Relaxed structures from a DFT study of Pt on Si's site at the perfect screw dislocation in Si (Fd-3m)

They can include metastable forms and reference structures, such as a clean host or a free molecule. Learned potentials proposed many of the starting structures, and made any amorphous part.

The defect in the dipole's cell (PtSi575, charge -2), relaxed in r2SCAN:
576
Lattice="20.3435 -18.8596 1.9249 19.8426 18.8596 -1.9245 0 0 15.3992" pbc="T T T"
Si 28.894 9.815 -0.949
Si 13.284 8.971 -0.7
Si 26.662 9.065 -0.732
Si 13.278 6.614 -0.631
Si 15.505 9.774 -0.558
Si 24.414 13.008 -0.574
Si 17.765 5.876 -0.466
Si 24.446 5.92 -0.535
Si 19.985 6.682 -0.455
Si 19.976 9.038 -0.496
Si 22.198 9.843 -0.537
Si 15.504 12.132 -0.526
Si 22.191 12.202 -0.485
Si 17.723 12.934 -0.447
Si 17.793 3.521 -0.326
Si 17.697 15.289 -0.314
Si 19.909 16.105 -0.29
Si 32.279 0.337 0.048
Si 15.736 0.364 -0.03
Si 39.038 0.384 0.018
Si 19.835 18.456 -0.035
Si 13.569 -0.451 0.05
Si 5.587 0.443 0.087
Si 24.66 -3.504 0.381
Si 13.505 -2.81 0.364
Si 28.944 0.468 0.371
Si 5.48 2.788 0.367
Si 34.517 3.48 0.417
Si 26.887 -2.699 0.522
Si 32.292 2.678 0.585
Si 7.713 3.511 0.614
Si 11.307 -6.017 0.725
Si 11.318 -3.698 0.65
Si 7.709 5.887 0.703
Si 29.15 -6.651 0.82
Si 30.021 6.674 0.861
Si 30.02 9.031 0.931
Si 9.055 -6.685 1.049
Si 9.925 6.658 1.044
Si 9.927 9.023 0.959
Si 31.354 -5.845 1.145
Si 31.337 -3.446 1.205
Si 27.777 3.644 1.229
Si 27.777 5.977 1.161
Si 12.159 9.781 1.173
Si 25.55 9.847 1.238
Si 12.202 2.681 1.347
Si 14.41 5.845 1.338
Si 25.545 12.212 1.303
Si 6.763 -2.663 1.381
Si 16.634 6.645 1.433
Si 23.329 6.703 1.399
Si 16.628 9.001 1.383
Si 23.323 9.062 1.37
Si 18.849 9.805 1.428
Si 14.382 12.919 1.386
Si 4.545 -3.488 1.502
Si 33.582 -2.786 1.525
Si 25.583 2.784 1.518
Si 14.424 3.487 1.487
Si 21.108 5.901 1.476
Si 18.841 12.161 1.472
Si 21.058 12.968 1.464
Si 10.281 -0.548 1.609
Si 18.92 2.735 1.631
Si 21.133 3.545 1.606
Si 21.027 15.322 1.607
Si 25.557 0.426 1.818
Si 23.377 -0.384 1.898
Si 33.493 -0.443 1.881
Si 2.185 0.416 1.915
Si 12.402 0.357 1.884
Si 18.995 0.385 1.896
Si 35.711 0.371 1.941
Si 16.787 -0.431 1.951
Si 6.668 -0.339 2.035
Si 19.144 -16.124 2.195
Si 21.357 -15.307 2.213
Si 21.29 -3.538 2.203
Si 16.835 -2.783 2.186
Si 23.503 -2.725 2.243
Si 21.341 -12.951 2.342
Si 19.094 -6.698 2.34
Si 21.314 -5.892 2.347
Si 14.622 -3.587 2.294
Si 35.652 2.712 2.29
Si 4.353 3.574 2.292
Si 16.877 -12.217 2.388
Si 23.561 -12.147 2.413
Si 16.875 -9.858 2.434
Si 23.566 -9.789 2.442
Si 19.097 -9.054 2.387
Si 14.633 -5.941 2.426
Si 14.653 -13.018 2.483
Si 25.798 -6.626 2.507
Si 10.152 -2.77 2.52
Si 12.412 -9.086 2.633
Si 25.788 -8.982 2.575
Si 12.417 -6.737 2.638
Si 28.057 -3.49 2.568
Si 31.152 3.518 2.6
Si 28.036 -5.858 2.692
Si 8.811 2.866 2.659
Si 31.15 5.873 2.727
Si 8.703 0.56 2.937
Si 28.826 0.576 2.867
Si 28.895 9.832 2.908
Si 7.934 -5.865 3.039
Si 11.058 5.852 3.037
Si 32.505 -6.72 3.076
Si 28.909 2.882 3.105
Si 26.669 6.706 3.145
Si 13.277 9.002 3.147
Si 26.667 9.066 3.14
Si 7.942 -3.496 3.159
Si 30.265 -2.75 3.196
Si 11.061 3.485 3.183
Si 13.283 6.638 3.219
Si 24.445 5.926 3.321
Si 15.505 9.781 3.29
Si 22.195 9.837 3.309
Si 15.5 12.137 3.321
Si 24.41 12.998 3.265
Si 34.712 -3.585 3.441
Si 24.465 3.571 3.442
Si 17.759 5.868 3.381
Si 19.98 6.676 3.39
Si 19.973 9.032 3.351
Si 22.188 12.195 3.362
Si 17.719 12.94 3.404
Si 3.394 -2.717 3.485
Si 15.564 2.699 3.47
Si 17.782 3.512 3.519
Si 17.694 15.297 3.541
Si 36.925 -2.782 3.553
Si 22.253 2.765 3.551
Si 19.905 16.107 3.566
Si 26.782 -0.334 3.724
Si 3.232 -0.378 3.83
Si 20.114 -0.402 3.845
Si 36.877 -0.43 3.81
Si 15.609 0.357 3.826
Si 22.309 0.414 3.809
Si 19.828 18.456 3.847
Si 13.382 -0.457 3.931
Si 5.399 0.437 3.907
Si 32.511 0.365 3.91
Si 39.08 0.386 3.853
Si 22.485 -16.094 4.112
Si 17.957 -3.567 4.125
Si 20.169 -2.753 4.097
Si 18.027 -15.341 4.157
Si 24.645 -3.486 4.231
Si 13.491 -2.801 4.212
Si 30.395 -0.546 4.167
Si 5.465 2.795 4.218
Si 18.005 -12.985 4.291
Si 24.683 -12.931 4.34
Si 20.225 -12.178 4.277
Si 20.221 -9.821 4.314
Si 15.759 -6.722 4.338
Si 22.443 -6.657 4.297
Si 17.977 -5.921 4.259
Si 26.866 -2.666 4.346
Si 34.518 3.496 4.273
Si 15.759 -9.078 4.374
Si 22.444 -9.016 4.352
Si 24.666 -5.849 4.387
Si 32.297 2.691 4.422
Si 13.539 -12.23 4.454
Si 26.907 -12.151 4.507
Si 13.539 -9.878 4.514
Si 26.911 -9.795 4.515
Si 11.258 -3.523 4.466
Si 7.653 3.682 4.499
Si 11.266 -5.898 4.562
Si 7.667 6.001 4.569
Si 29.151 -6.685 4.679
Si 30.017 6.669 4.71
Si 29.141 -9.043 4.757
Si 9.93 9.022 4.813
Si 30.018 9.029 4.779
Si 9.05 -6.665 4.908
Si 9.92 6.665 4.891
Si 31.404 -6.016 4.999
Si 27.8 5.901 5.038
Si 31.421 -3.695 5.059
Si 27.805 3.533 5.131
Si 12.162 9.768 5.052
Si 25.535 9.868 5.085
Si 6.77 -2.696 5.2
Si 12.211 2.651 5.225
Si 14.408 5.835 5.184
Si 23.32 6.708 5.249
Si 16.627 8.999 5.231
Si 23.316 9.065 5.22
Si 25.532 12.223 5.155
Si 14.386 12.907 5.245
Si 4.549 -3.504 5.341
Si 14.432 3.472 5.341
Si 21.101 5.904 5.324
Si 16.633 6.64 5.283
Si 18.851 9.804 5.276
Si 18.843 12.163 5.32
Si 21.064 12.971 5.313
Si 33.604 -2.812 5.378
Si 25.579 2.788 5.376
Si 8.684 0.533 5.46
Si 18.91 2.736 5.476
Si 21.123 3.549 5.452
Si 21.036 15.328 5.456
Si 33.664 -0.458 5.735
Si 6.564 -0.373 5.742
Si 23.458 -0.374 5.75
Si 18.975 0.385 5.719
Si 25.678 0.44 5.652
Si 16.783 -0.433 5.753
Si 2.19 0.414 5.818
Si 35.826 0.362 5.794
Si 12.302 0.326 5.878
Si 19.159 -16.124 6.043
Si 16.828 -2.783 6.026
Si 21.371 -15.313 6.061
Si 14.617 -3.59 6.139
Si 21.293 -3.53 6.057
Si 23.509 -2.717 6.102
Si 35.67 2.704 6.128
Si 4.351 3.573 6.15
Si 21.349 -12.957 6.191
Si 16.882 -12.208 6.24
Si 19.099 -9.048 6.24
Si 19.095 -6.692 6.194
Si 21.315 -5.886 6.199
Si 14.66 -13.008 6.342
Si 23.568 -12.155 6.263
Si 16.878 -9.851 6.286
Si 23.564 -9.799 6.291
Si 14.633 -5.944 6.267
Si 25.792 -9.018 6.418
Si 12.409 -6.725 6.441
Si 25.788 -6.656 6.351
Si 28.011 -3.507 6.387
Si 8.816 2.755 6.368
Si 12.407 -9.081 6.457
Si 28.014 -5.873 6.534
Si 10.16 -2.878 6.512
Si 31.124 3.486 6.457
Si 31.134 5.855 6.572
Si 30.362 -0.585 6.667
Si 10.267 -0.571 6.786
Si 28.891 9.823 6.755
Si 7.917 -5.859 6.899
Si 30.261 -2.897 6.902
Si 11.041 5.845 6.882
Si 32.51 -6.742 6.98
Si 7.911 -3.495 7.039
Si 11.027 3.478 7.005
Si 26.653 6.732 6.963
Si 13.285 8.965 7
Si 26.657 9.079 6.97
Si 28.907 2.766 7.063
Si 13.279 6.61 7.068
Si 15.505 9.77 7.142
Si 24.415 13.006 7.126
Si 17.765 5.876 7.233
Si 24.438 5.93 7.165
Si 19.986 6.681 7.244
Si 19.976 9.038 7.203
Si 22.199 9.843 7.162
Si 15.503 12.127 7.176
Si 22.191 12.201 7.216
Si 34.716 -3.6 7.3
Si 3.412 -2.72 7.33
Si 15.582 2.707 7.329
Si 24.449 3.577 7.292
Si 17.721 12.933 7.255
Si 36.921 -2.785 7.414
Si 22.238 2.767 7.396
Si 17.795 3.522 7.374
Si 17.696 15.289 7.393
Si 19.906 16.105 7.415
Si 32.387 0.313 7.6
Si 22.283 0.413 7.625
Si 3.357 -0.377 7.696
Si 20.079 -0.402 7.678
Si 26.649 -0.378 7.687
Si 36.864 -0.437 7.708
Si 15.74 0.365 7.67
Si 39.053 0.383 7.727
Si 19.823 18.455 7.684
Si 13.572 -0.449 7.75
Si 5.584 0.441 7.791
Si 20.157 -2.753 7.945
Si 28.763 0.541 7.943
Si 22.482 -16.092 7.975
Si 18.037 -15.338 8.001
Si 17.945 -3.563 7.973
Si 18.01 -12.984 8.139
Si 20.228 -12.179 8.123
Si 22.438 -6.665 8.146
Si 17.968 -5.919 8.109
Si 24.643 -3.508 8.081
Si 13.506 -2.808 8.064
Si 5.478 2.785 8.069
Si 34.518 3.469 8.107
Si 24.684 -12.932 8.201
Si 20.221 -9.824 8.162
Si 15.752 -9.079 8.225
Si 22.442 -9.021 8.2
Si 15.748 -6.722 8.19
Si 24.66 -5.866 8.234
Si 26.863 -2.703 8.217
Si 32.301 2.643 8.235
Si 13.523 -12.225 8.304
Si 7.711 3.508 8.315
Si 26.9 -12.134 8.405
Si 13.523 -9.861 8.361
Si 26.906 -9.784 8.392
Si 11.307 -6.014 8.426
Si 11.318 -3.695 8.351
Si 7.706 5.883 8.405
Si 29.144 -6.68 8.524
Si 29.142 -9.041 8.609
Si 30.016 6.671 8.561
Si 30.021 9.031 8.631
Si 9.923 6.652 8.746
Si 9.925 9.015 8.663
Si 9.055 -6.68 8.751
Si 31.368 -5.93 8.855
Si 31.366 -3.57 8.921
Si 27.752 3.68 8.941
Si 27.765 6 8.871
Si 12.162 9.758 8.883
Si 25.549 9.849 8.945
Si 12.203 2.682 9.048
Si 14.41 5.847 9.04
Si 25.545 12.214 9.006
Si 6.762 -2.663 9.082
Si 16.635 6.644 9.134
Si 23.328 6.706 9.104
Si 16.628 9 9.084
Si 23.321 9.064 9.072
Si 18.849 9.804 9.128
Si 14.379 12.91 9.089
Si 4.545 -3.49 9.204
Si 33.584 -2.814 9.22
Si 25.565 2.795 9.217
Si 14.425 3.489 9.189
Si 21.108 5.902 9.179
Si 18.839 12.16 9.173
Si 21.058 12.967 9.164
Si 10.283 -0.547 9.309
Si 18.919 2.736 9.334
Si 21.132 3.546 9.312
Si 21.026 15.321 9.309
Si 33.458 -0.475 9.546
Si 25.491 0.439 9.523
Si 23.331 -0.383 9.604
Si 2.177 0.414 9.627
Si 12.404 0.358 9.585
Si 18.997 0.386 9.604
Si 35.678 0.35 9.634
Si 16.788 -0.43 9.655
Si 6.668 -0.339 9.736
Si 19.149 -16.124 9.898
Si 21.359 -15.308 9.915
Si 21.281 -3.54 9.903
Si 16.836 -2.783 9.888
Si 23.491 -2.724 9.943
Si 21.341 -12.953 10.043
Si 19.09 -6.7 10.041
Si 21.309 -5.894 10.048
Si 14.622 -3.586 9.995
Si 35.642 2.696 9.986
Si 4.351 3.573 9.995
Si 16.876 -12.22 10.087
Si 23.559 -12.151 10.114
Si 16.874 -9.861 10.134
Si 23.561 -9.795 10.142
Si 19.096 -9.056 10.088
Si 14.634 -5.941 10.127
Si 14.653 -13.026 10.179
Si 25.786 -6.64 10.205
Si 10.153 -2.768 10.22
Si 12.413 -9.086 10.333
Si 25.781 -8.992 10.274
Si 12.418 -6.737 10.338
Si 28.032 -3.519 10.253
Si 31.154 3.476 10.276
Si 28.02 -5.879 10.387
Si 28.794 0.541 10.43
Si 8.811 2.866 10.36
Si 31.151 5.843 10.413
Si 8.704 0.56 10.636
Si 28.896 9.829 10.609
Si 7.934 -5.862 10.741
Si 11.058 5.851 10.74
Si 32.509 -6.752 10.794
Si 30.252 -2.821 10.828
Si 28.909 2.841 10.769
Si 26.668 9.066 10.848
Si 7.943 -3.494 10.861
Si 11.06 3.485 10.884
Si 13.283 6.638 10.925
Si 26.672 6.706 10.862
Si 13.278 9 10.859
Si 24.446 5.927 11.026
Si 15.506 9.781 10.993
Si 22.195 9.837 11.011
Si 15.498 12.136 11.025
Si 24.41 12.998 10.967
Si 34.703 -3.594 11.148
Si 17.759 5.869 11.082
Si 19.98 6.675 11.093
Si 19.973 9.032 11.052
Si 22.188 12.194 11.063
Si 17.717 12.94 11.104
Si 3.393 -2.718 11.186
Si 15.565 2.699 11.171
Si 17.783 3.512 11.221
Si 24.467 3.572 11.151
Si 17.689 15.295 11.242
Si 36.913 -2.787 11.258
Si 22.255 2.765 11.258
Si 19.901 16.107 11.267
Si 26.771 -0.334 11.377
Si 3.234 -0.378 11.534
Si 36.812 -0.438 11.534
Si 15.611 0.357 11.529
Si 22.312 0.415 11.532
Si 19.817 18.456 11.545
Si 13.383 -0.457 11.632
Si 20.116 -0.4 11.558
Si 32.411 0.314 11.578
Si 5.4 0.438 11.608
Si 39.035 0.379 11.567
Si 30.289 -0.648 11.741
Si 22.482 -16.095 11.816
Si 17.957 -3.568 11.827
Si 20.17 -2.753 11.802
Si 18.017 -15.35 11.855
Si 24.645 -3.485 11.923
Si 13.492 -2.801 11.913
Si 5.465 2.796 11.919
Si 18 -12.992 11.991
Si 24.682 -12.933 12.042
Si 20.221 -12.182 11.977
Si 20.219 -9.824 12.015
Si 15.758 -6.725 12.039
Si 22.442 -6.657 11.997
Si 17.976 -5.923 11.96
Si 26.861 -2.656 12.028
Si 34.497 3.473 11.968
Si 13.535 -12.242 12.149
Si 15.756 -9.083 12.074
Si 22.443 -9.017 12.052
Si 24.665 -5.847 12.085
Si 32.278 2.65 12.113
Si 26.905 -12.152 12.209
Si 13.537 -9.888 12.212
Si 26.909 -9.797 12.216
Si 11.259 -3.523 12.166
Si 7.653 3.684 12.199
Si 11.267 -5.899 12.262
Si 7.668 6.003 12.27
Si 29.144 -6.687 12.378
Si 30.026 6.649 12.404
Si 29.137 -9.045 12.459
Si 9.93 9.028 12.515
Si 30.021 9.014 12.474
Si 9.051 -6.667 12.607
Si 9.921 6.669 12.592
Si 31.393 -6.025 12.703
Si 31.393 -3.705 12.736
Si 27.818 5.861 12.737
Si 27.837 3.478 12.827
Si 12.158 9.784 12.76
Si 25.536 9.867 12.789
Si 6.771 -2.695 12.9
Si 12.211 2.651 12.926
Si 14.409 5.834 12.887
Si 16.629 9 12.932
Si 23.317 9.063 12.922
Si 25.533 12.222 12.856
Si 14.383 12.915 12.947
Si 4.55 -3.504 13.041
Si 14.432 3.471 13.042
Si 21.102 5.904 13.027
Si 16.633 6.641 12.984
Si 23.321 6.706 12.953
Si 18.852 9.805 12.977
Si 18.844 12.162 13.019
Si 21.064 12.971 13.012
Si 33.574 -2.821 13.072
Si 25.599 2.775 13.074
Si 8.686 0.533 13.158
Si 18.912 2.736 13.179
Si 21.125 3.549 13.157
Si 21.038 15.328 13.153
Si 6.567 -0.372 13.441
Si 18.976 0.385 13.428
Si 25.742 0.433 13.356
Si 33.498 -0.482 13.477
Si 16.784 -0.434 13.457
Si 23.503 -0.374 13.459
Si 35.71 0.343 13.521
Si 2.183 0.416 13.516
Si 12.301 0.326 13.578
Si 19.147 -16.128 13.745
Si 16.829 -2.784 13.728
Si 21.362 -15.316 13.762
Si 14.617 -3.592 13.839
Si 21.301 -3.529 13.759
Si 23.52 -2.718 13.803
Si 35.641 2.693 13.834
Si 4.35 3.577 13.849
Si 21.347 -12.958 13.891
Si 16.872 -12.217 13.939
Si 19.097 -9.051 13.94
Si 19.097 -6.694 13.895
Si 21.318 -5.886 13.9
Si 14.651 -13.025 14.04
Si 23.568 -12.151 13.963
Si 16.874 -9.858 13.986
Si 23.57 -9.792 13.991
Si 25.803 -6.634 14.048
Si 14.633 -5.946 13.967
Si 25.8 -9.003 14.118
Si 12.409 -6.73 14.14
Si 28.032 -3.453 14.065
Si 8.818 2.755 14.067
Si 12.407 -9.087 14.155
Si 28.034 -5.835 14.23
Si 10.161 -2.878 14.211
Pt 30.415 -0.42 14.204
Si 31.151 3.491 14.161
Si 31.143 5.855 14.277
Si 30.269 -2.734 14.528
Si 10.266 -0.572 14.485
Si 7.918 -5.861 14.598
Si 11.042 5.847 14.581
Si 32.5 -6.719 14.69
Si 7.912 -3.496 14.738
Si 11.028 3.479 14.705
Si 26.664 6.713 14.656
Si 28.969 2.705 14.758
Si 34.698 -3.592 14.997
Si 3.413 -2.719 15.028
Si 15.582 2.706 15.028
Si 24.464 3.564 14.989
Si 36.909 -2.785 15.112
Si 22.249 2.763 15.095
Si 22.309 0.409 15.325
Si 3.361 -0.375 15.389
Si 20.096 -0.402 15.379
Si 26.779 -0.375 15.396
Si 36.841 -0.436 15.396
Si 20.163 -2.752 15.645
Si 22.48 -16.091 15.674
Si 18.016 -15.35 15.702
Si 17.95 -3.562 15.672
Si 18.001 -12.993 15.838
Si 20.221 -12.183 15.823
Si 22.445 -6.662 15.846
Si 17.97 -5.918 15.808
Si 24.687 -12.926 15.9
Si 20.221 -9.826 15.861
Si 15.753 -9.078 15.925
Si 22.444 -9.02 15.899
Si 15.75 -6.721 15.889
Si 24.669 -5.86 15.933
Si 13.527 -12.224 16.003
Si 26.904 -12.125 16.104
Si 13.525 -9.861 16.06
Si 26.913 -9.772 16.092
Si 29.148 -9.019 16.307
